Computed values

compound & case & theory & remark & result \\
\hline
amorphous Ga-Zn oxide (Ga:Zn = 1:1) & metal atom (of those within 4 Å) whose 1s level changes most at interstitial H (charge +1) & r2SCAN & such values missed their lab check; a learned potential made the glass; some sites include a lasting rearrangement of the glass & maximum absolute ⁷¹Ga quadrupolar coupling constant C_Q among 18 sites where that atom is Ga 28.0 MHz; 1σ spread in the absolute ⁷¹Ga quadrupole coupling constant C_Q across 18 sites where the atom is Ga 6.9 MHz; mean magnitude of the ⁷¹Ga quadrupole coupling constant C_Q over the 14 sites bonded to 4 O 15.0 MHz; mean magnitude of the ⁷¹Ga quadrupole coupling constant C_Q over the 4 sites bonded to 5 O 19.7 MHz \\
InGaZnO4 (amorphous, low density, 4.75 g/cm³) & nearest metal to an H on metal at an O vacancy holding two H (charge 0) & LAK on r2SCAN geometries & such values missed their lab check; a learned potential made the glass; some sites include a lasting rearrangement of the glass & maximum absolute ⁷¹Ga quadrupolar coupling constant C_Q among 8 sites where that atom is Ga 37.5 MHz; 1σ spread in the absolute ⁷¹Ga quadrupole coupling constant C_Q across 8 sites where the atom is Ga 10.8 MHz \\